Calculated properties

We ran rev-vdW-DF2 on the reaction Ti(N(CH3)2)2(Cp)* → Ti(N(CH3)2)(Cp)* + N(CH3)2* on Si-terminated TiSi(210) (axes b < c < a) and found that its dTS(Ti-N), breaking bond is 3.58 Å, its ν_imag of the transition state (magnitude, slab frozen) is 40 cm-1, its transition-state net Bader charge of the adsorbate is -0.13 e and its ΔZPE‡ (forward) is -0.07 eV.
We ran rev-vdW-DF2 on the reaction Ti(N(CH3)2)3(NH2)(Cp)* → Ti(N(CH3)2)3(Cp)* + NH2* on N/Ti-terminated TiN(100) and found that its dTS(Ti-N), breaking bond is 3.32 Å, its ν_imag of the transition state (magnitude, slab frozen) is 43 cm-1, its transition-state net Bader charge of the adsorbate is -0.61 e and its ΔZPE‡ (forward) is -0.19 eV.
When the reaction Ti(N(CH3)2)* + H* → Ti* + HN(CH3)2* on Al-terminated Al3Ti(110) is calculated with rev-vdW-DF2, the dTS(Ti-N), breaking bond is 2.33 Å, the transition-state N–H distance for the bond being formed is 1.26 Å, the ν_imag of the transition state (magnitude, slab frozen) is 1104 cm-1, the transition-state net Bader charge of the adsorbate is 0.10 e and the ΔZPE‡ (forward) is -0.01 eV.